DFT results

CH2CCHC on the Al/Ir-terminated (110) surface of IrAl was studied in rev-vdW-DF2, where its net Bader charge on the adsorbate equals -1.50 e, its work function change on adsorption (one adsorbate per 1.02 nm²) equals -0.31 eV and its highest harmonic wavenumber of the adsorbate equals 3085 cm-1.
Within rev-vdW-DF2, Si2H6 adsorbed on Cl-precovered Rh(111) with 6.0 Cl atoms per nm² (1.01 nm² cell) (remark: it may split as it lands) is found to have a net Bader charge on the adsorbate of 0.01 e, a work function change on adsorption of -0.02 eV and a highest harmonic wavenumber of the adsorbate of 2163 cm-1.
adsorbed F atom on SiF-precovered Ru(0001), SiF precoverage 7.9 × 10¹⁴ cm⁻² (1.02 nm² cell) was studied in rev-vdW-DF2 (remark: the layer has a lower arrangement that the search missed; the search may have missed a lower arrangement of the layer), where its net Bader charge on the adsorbate equals -0.67 e, its work function change on adsorption equals 0.18 eV and its highest harmonic wavenumber of the adsorbate equals 394 cm-1.
SiBrCl2 adsorbed on Sc/Si-terminated ScSi(010) (axes c < a < b) was studied in rev-vdW-DF2 (remark: the program warned about an electronic state; some starts fell apart, so it may be short-lived), where its net Bader charge on the adsorbate equals -1.09 e, its work function change on adsorption (one adsorbate per 1.16 nm²) equals 1.05 eV and its highest harmonic wavenumber of the adsorbate equals 442 cm-1.
Within r2SCAN+rVV10, NH3 on Ge(100)-(2×1) with each dimer atom capped by a single Cl (coverage 0.78 per nm², intact) is found to have a net Bader charge on the adsorbate of 0.07 e and a vacuum level shift on adsorption of -0.26 eV.
CH3CH2CHC surface species on an WSi2(112) slab (tetragonal, Si-terminated) was studied in rev-vdW-DF2, where its net Bader charge on the adsorbate equals -1.56 e, its work function change on adsorption (one adsorbate per 1.24 nm²) equals -0.49 eV and its highest harmonic wavenumber of the adsorbate equals 3003 cm-1.
SiH3(NiPr2) on amorphous Al2O3 (7.2 F per nm²) (coverage 0.90 per nm², intact) was studied in r2SCAN+rVV10 (remark: one small patch, and a learned potential made the glass; the surface is metastable, as it has a lower form; a bond of the surface opens), where its net Bader charge on the adsorbate equals 0.07 e and its vacuum level shift on adsorption equals -1.49 eV.
Within rev-vdW-DF2, BH2 adsorbed on B-precovered Ir(111) with 21.3 B atoms per nm² (1.03 nm² cell) (remark: the search may have missed a lower arrangement of the layer) is found to have a net Bader charge on the adsorbate of 0.22 e, a work function change on adsorption of 0.21 eV and a highest harmonic wavenumber of the adsorbate of 2519 cm-1.
CH3CHCHC adsorbed on Co/Si-terminated CoSi(100) was studied in rev-vdW-DF2, where its net Bader charge on the adsorbate equals -1.55 e, its work function change on adsorption (one adsorbate per 1.17 nm²) equals -0.35 eV and its highest harmonic wavenumber of the adsorbate equals 3031 cm-1.
ZrCp(NMe2)3 adsorbed on hydroxylated monoclinic ZrO2(-111), with 4.5 bridging OH per nm² (coverage 0.75 per nm², intact) was studied in r2SCAN+rVV10, where its net Bader charge on the adsorbate equals 0.03 e and its vacuum level shift on adsorption equals -0.19 eV.
H2O on defective single-layer MoS2 (unsupported), with 1 in 16 S sites of the top S layer vacant (coverage 0.72 per nm², intact) was studied in r2SCAN+rVV10, where its net Bader charge on the adsorbate equals -0.01 e and its vacuum level shift on adsorption equals -0.29 eV.
Ni(tmeda)Cl2 adsorbed on Ni/Si-terminated NiSi(111) precovered with 2.6 Si per nm² (1.54 nm² cell, tmeda: tetramethylethylenediamine) was studied in rev-vdW-DF2 (remark: an adsorbed state may be short-lived), where its net Bader charge on the adsorbate equals -0.49 e, its work function change on adsorption equals -1.25 eV and its highest harmonic wavenumber of the adsorbate equals 3058 cm-1.